Formula	Symmetry	Case	Functional	Remark	low-frequency dielectric constant	observed
GeSiO4	Cmmm	+2% biaxial strain in the (001) plane	PBEsol	-	14.1	-
ZnMgO2	No. 42	-	PBEsol	-	7.5	-
silver aluminate	No. 194	+1.5% biaxial strain in the (0001) plane	PBEsol	-	10.5	-
rutile MgF2	P42/mnm	-	LDA	-	5.2	static permittivity = 5.5
ringwoodite (magnesium orthosilicate)	-	-2.4% uniaxial strain along [110]	PBEsol	-	7.6	unstrained Mg2SiO4 (forsterite, Pnma): static permittivity = 6.2 (298 K)
ZnMg2O3	No. 164	-	PBE	-	15.4	-
InScN2	No. 12	+0.75% shear strain between [001] and [010]	PBEsol	-	46.8	-
TiHfPb2O6	No. 99	-0.75% biaxial strain in the (100) plane	PBE	-	117.2	-
anatase-type zirconia	No. 141	-1% uniaxial strain along [001]	PBEsol	-	15.7	ZrO2 (phase not stated): static permittivity = 25 (gate dielectric)
GaAl5N6	P31m	-	PBE	-	9.0	-
WMoS3Se	P3m1	+1% biaxial strain in the (0001) plane	PBE+D3(BJ)	-	12.9	-
MgCaTe2	No. 156	-	PBEsol	-	7.5	-
GaInO3	No. 161	+1.5% biaxial strain in the (0001) plane	PBEsol	-	16.0	-
AlScN2	No. 156	-	PBE	-	11.9	-
Al2InScO6	No. 164	-	PBE	-	13.8	-
Zn2SSe	P3m1	+0.5% biaxial strain in the (0001) plane	PBE	-	10.0	-
AlGaN2	No. 123	-	PBE	-	35.3	-
anatase titanium dioxide	-	-2% biaxial strain in the (001) plane	PBEsol	-	36.2	unstrained TiO2 (anatase, I41/amd): static permittivity = 31 (average over directions)
alpha-lithium aluminate	No. 166	-0.75% biaxial strain in the (0001) plane	PBEsol	-	10.8	-
Mg3HgS2Se2	No. 35	-	PBEsol	-	9.4	-
delafossite CuScO2	No. 166	-	PBEsol	-	13.5	-
α-rhombohedral boron	-	+1.2% shear strain between [1-100] and [0001]	PBEsol	-	9.7	unstrained B (β-rhombohedral, R-3m): static permittivity = 10.6 (DC)
stishovite (silica)	-	+2.4% uniaxial strain along [110], other dimensions held	PBE	-	13.5	unstrained SiO2 (amorphous, fused silica): static permittivity = 3.75 (293 K)
rubidium hexafluoroplatinate(IV)	No. 164	+1.5% shear strain between [11-20] and [1-100]	r2SCAN	-	5.5	-
Zn2CdMg3S6	No. 156	on the lattice of Mg3CdZn2Se6	PBE	-	11.3	-
cadmium sulfide	No. 186	at 1 GPa	PBE	doubtful	10.0	CdS (wurtzite, P63mc) at ambient pressure: static permittivity = 10 (300 K)
calcium titanate	No. 99	-	RPBE+U	doubtful: it relaxed to a cell whose proportions differ from the given one's by over 8%	16.7	CaTiO3 (perovskite): static permittivity = 170 (ceramic, microwave, about 7 GHz)
ScGaN2	R-3m	+1% biaxial strain in the (10-10) plane, other dimensions held	PBE	-	61.9	-
double perovskite MoZnBa2O6	-	at 8 GPa	PBEsol	-	28.7	-
ScTlS2	P63/mmc	-2% biaxial strain in the (10-10) plane	r2SCAN	-	24.2	-
LiH	Fm-3m	-	PBEsol	-	14.0	static permittivity = 12.9 (table mostly at 300 K)
CdZnS2	R3m	-	PBE	doubtful	10.1	-